DFT results

With r²SCAN+rVV10, we obtain for orthorhombic CaCl2 [Pnnm] a minimum principal component of κ$_{ph}$(300 K) from the BTE at the r²SCAN level of 2.23 W/(m·K), a wave-like tunneling fraction of the lattice thermal conductivity at 300 K from r2SCAN with van der Waals corrections of 9 %, a mean relative phonon linewidth at 300 K (dispersion-corrected r2SCAN) of 3.2 %, a κ$_L$,max/κ$_L$,min at 300 K (r2SCAN, BTE) of 1.24, a phonon mean free path at 50% cumulative lattice thermal conductivity at 300 K (BTE, r2SCAN) of 6.0 nm and a mean κ$_{lat}$ at 300 K with no phonon–isotope scattering (r2SCAN phonon BTE) of 2.57 W/(m·K).

Calculations on Ge1 I2 La2 [P$\bar{3}$m1] with r²SCAN+D4 yield a minimum principal component of κ$_{ph}$(300 K) from the BTE at the r²SCAN level of 0.59 W/(m·K), an off-diagonal fraction κ$_{OD}$/κ$_L$ at 300 K (BTE, r2SCAN) of 2 %, a mean relative phonon linewidth at 300 K (dispersion-corrected r2SCAN) of 1.2 %, a κ$_L$,max/κ$_L$,min (r2SCAN+vdW, 300 K) of 8.1, a phonon mean free path at 50% cumulative lattice thermal conductivity at 300 K (BTE, r2SCAN) of 36.9 nm and a mean κ$_{lat}$ at 300 K with no phonon–isotope scattering (r2SCAN phonon BTE) of 3.39 W/(m·K).